According to DFT-HSE06, Ag₂CuPSe₄ (I4̄) has a theoretical electronic band gap of 1.4 eV.

At the DFT (LDA) level, La₂NiP (Cmcm) shows a ΔH_f of -0.9 eV/atom.

At the HSE06 with spin-orbit coupling level, Bi2Se2S (R-3m) shows an E_g,dir − E_g (HSE06+SOC) of 0.00 eV and a SOC-induced band gap narrowing (HSE06) of 0.68 eV.

According to DFT-r2SCAN, the (20-25) surface of Y2WIr3 (R-3m) has a work function of 3.4 eV.

According to DFT-r2SCAN, W₇Ge (P4/mmm) has a ρ of 18.01 g/cm^3, a cohesive energy of 7.30 eV/atom and an electronic DOS g(E_F) of 0.508 per eV per atom.

According to r2SCAN+U, RaCuO2 (P4/mmm) has a ρ of 8.26 g/cm^3.

According to DFT-HSE06, Sc₃BO₆ (Pnma) has a theoretical electronic band gap of 6.1 eV.

According to r2SCAN+rVV10, HfNi12In2Ga13 (I-4m2) has a mean atomic volume of 14 Å^3/atom.

At the r2SCAN+rVV10 level, CuAlTe₂ (Pmc2₁) shows a mean atomic volume of 27 Å^3/atom.

According to DFT-r2SCAN, SrLaSiO₃N (Pnma) has a bulk modulus B of 118 GPa.

At the DFT-HSE06 level, Ra₂CdO₃ (Pnma) shows a theoretical minimum vertical gap between the valence and conduction bands of 2.96 eV and a theoretical E_gap with SO coupling of 2.90 eV.

According to r2SCAN+rVV10, averaged at 300 K, SiBAsO₆ (P2₁) has a mean hole effective mass m_h* of 23.32 m_e.

According to DFT-HSE06, Al₃SbP₂ (Cc) has a theoretical minimum vertical gap between the valence and conduction bands of 1.79 eV and a theoretical E_gap with SO coupling of 1.71 eV.

According to DFT-r2SCAN, UTaC₂ (P6₃/mmc) has a maximum atomic magnetic moment μ_max of 1.14 Bohr magnetons, a saturation magnetization of 0.00 T, an absolute spin polarisation at the Fermi level of 0.00 % and a FM stabilisation energy against the most favourable competing order of -24 meV per magnetic atom.

At the DFT-r2SCAN level, Ag₂MgGeO₄ (C2/m) shows a ρ of 6.54 g/cm^3, an E_compound − E_competing phases of -18 meV atom⁻¹ and a cohesive energy of 4.38 eV/atom.

According to DFT-r2SCAN, Fe3Pd5Al (C2) has a maximum atomic magnetic moment μ_max of 3.28 Bohr magnetons, a saturation magnetization of 0.96 T, an absolute spin polarisation at the Fermi level of 37 % and a FM stabilisation energy against the most favourable competing order of 68 meV per magnetic atom.

At the DFT (LDA) level, Ta₃V₂Si₃B (P6₃/mcm) shows a mean atomic volume of 13 Å^3/atom.

At the r2SCAN+rVV10 level, NaCu₃S₂ (R32) (NSP calculation) shows a ΔH_f of -0.5 eV/atom.

According to DFT-r2SCAN, the NbB₂ (0001) surface (P3̄m1) has a work function of 6.4 eV. Measurements on NbB2 (P6/mmm) find a work function of 4.03 eV (extrapolated to 0 K from linear high-temperature dependence).

According to r2SCAN+rVV10, GeTa₂O₆ (C2/c) has an average surface energy of the equilibrium crystal shape of 0.87 J m⁻², a surface area fraction of the dominant form on the equilibrium crystal shape of 40 %, a flatness of the minimum-surface-energy crystal shape of 1.77, a crystal elongation from the Wulff construction of 1.09, an equilibrium morphology sphericity of 0.86 and a formation energy of a 5 nm nanoparticle of -2.633 eV/atom.

At the DFT-r2SCAN level, the ScTi₆Ru₇ (145̄0) surface (R3̄) shows a surface energy σ of 2.8 J m⁻².

According to a search for surface states (r2SCAN+rVV10), MgBeTe₂ (I4̄2d) (remark: may differ on a face or cut of like energy) has a theoretical combined extension of occupied and unoccupied surface states into the gap of 0.00 eV, a theoretical energy by which filled surface states extend into the bandgap of 0.00 eV and a theoretical in-gap extent of unoccupied surface states below the bulk CBM of 0.00 eV.

According to DFT-r2SCAN, AcAl₂ (P6/mmm) has an rms Fermi velocity of 5.26 10⁵ m/s, a ħω_p,a of 3.89 eV, a plasma frequency along the b axis of 3.89 eV and an ω_p (E ∥ c) of 3.33 eV.

At the DFT-r2SCAN level, CsBa3HfTa2O9(BO3) (P4bm) shows a mean atomic volume of 16 Å^3/atom.